ZnPdIrSc (No. 216); r²SCAN; calculated band gap including spin-orbit coupling 0.00 eV
Rh<sub>2</sub>Sr<sub>3</sub>Sb<sub>4</sub> (No. 12); r²SCAN+rVV10; calculated band gap including spin-orbit coupling 0.00 eV
WLaON<sub>2</sub> (No. 14); HSE; calculated band gap including spin-orbit coupling 0.00 eV
Ce<sub>3</sub>CBi (No. 221); r²SCAN; calculated band gap including spin-orbit coupling 0.00 eV
CrW<sub>3</sub>B<sub>2</sub> (No. 42); r²SCAN; calculated band gap including spin-orbit coupling 0.00 eV
Os<sub>7</sub>Ra<sub>2</sub>O<sub>18</sub> (No. 2); r²SCAN; calculated band gap including spin-orbit coupling 0.00 eV
Ca4PdAu3 (Pmm2); r²SCAN; calculated band gap including spin-orbit coupling 0.00 eV
PtRhLa<sub>4</sub>Br<sub>2</sub> (No. 10); r²SCAN+rVV10; calculated band gap including spin-orbit coupling 0.00 eV
Tl<sub>5</sub>CmS<sub>4</sub> (No. 12); r²SCAN+rVV10; calculated band gap including spin-orbit coupling 0.60 eV
PdPtSe4 (C2/m); HSE; calculated band gap including spin-orbit coupling 0.00 eV
FrNiC<sub>2</sub>O<sub>6</sub> (No. 148); r²SCAN+U; calculated band gap including spin-orbit coupling 0.00 eV
Al<sub>3</sub>NiHf<sub>3</sub>Si<sub>2</sub> (No. 189); r²SCAN; calculated band gap including spin-orbit coupling 0.00 eV